CsTlClI [P4mm], (110) surface, 17.1 Å film | DFT (PBEsol) | ionization potential 4.88 eV
CdZnO2 [R3m], (11-20) surface, 10.0 Å film | DFT (PBEsol) | ionization potential 5.66 eV
wurtzite AlN [P63mc], (10-10) surface, 10.9 Å film | DFT (PBEsol) | ionization potential 5.70 eV [measured: AlN (P63mc): ionisation energy 9.5 eV (air-exposed epitaxial film, unchanged after sputter and anneal, synchrotron ARUPS)]
ordered Cd0.5Zn0.5Se (11-20) surface [R3m, #160], film thickness 8.3 Å | DFT (PBEsol) | ionization potential 5.72 eV
ordered Sn0.5Si0.25Ge0.25S2, freestanding sheet | DFT-LDA | ionization potential 6.64 eV
antifluorite Li2Se (110) surface, film thickness 4.3 Å | DFT (PBE) | ionization potential 5.20 eV
akimotoite (MgSiO3), (11-20) face, film thickness 7.1 Å | DFT-LDA | ionization potential 6.94 eV
Ga2AlP2Sb [P3m1], (11-20) surface, 8.0 Å film | DFT (PBE) | ionization potential 5.02 eV
BaAg2TiSe4 (010) surface [I222, #23], film thickness 3.7 Å | DFT (PBE) | ionization potential 5.62 eV
GeBiSbTe4 [P21/m, #11], freestanding sheet, thickness 1 layer | HSE06@PBE | ionization potential 5.17 eV
Al5PAs3Sb [Cm], (010) surface, 8.1 Å film | r2SCAN+D3(BJ) | ionization potential 5.59 eV
Ga2AlP2As [P3m1], (11-20) surface, 7.8 Å film | DFT (PBEsol) | ionization potential 5.36 eV
GaBAs2 (11-20) surface [R3m, #160], film thickness 7.4 Å | RPBE | ionization potential 4.90 eV
AlIn4GaTe3Se3, freestanding sheet | revPBE (remark: doubtful) | ionization potential 5.12 eV
BiSbTe3, freestanding sheet | hybrid DFT (HSE06) | ionization potential 5.40 eV
wurtzite BeO [P63mc], (10-10) surface, 7.0 Å film | HSE06@PBE | ionization potential 8.40 eV
Nb2O5 [Pmmn], (010) surface, 19.3 Å film | DFT (PBE) | ionization potential 5.78 eV [measured: Nb2O5 (phase not stated): ionisation energy 7.79 eV]
AgPS3 (010) surface [C2/m, #12], film thickness 10.1 Å | RPBE | ionization potential 5.06 eV
ordered MgSe0.75Te0.25 (010) surface [Cm, #8], film thickness 8.6 Å | DFT (PBEsol) | ionization potential 6.08 eV
GeS, neutral vacancy on the sulfur sublattice (V_S) in a sheet, periodic cell with 32 atoms | DFT (PBE) (remark: doubtful) | ionization potential 4.78 eV
Al3PAs2 (11-20) surface [P3m1, #156], film thickness 6.0 Å | HSEsol | ionization potential 5.91 eV
SnO [Pmn21, #31], freestanding sheet, layer count 3 | PBE0@PBE | ionization potential 5.94 eV [measured: SnO (P4/nmm): ionisation energy 4.65 eV (film, p-type, measured in air, photoelectron spectroscopy in air)]
CdTe, (110) slab, approximately 12 Å thick | DFT (PBE) | ionization potential 5.28 eV
SrHfO3 [Pnma], (100) surface, 5.8 Å film | vdW-DF-C09 | ionization potential 4.66 eV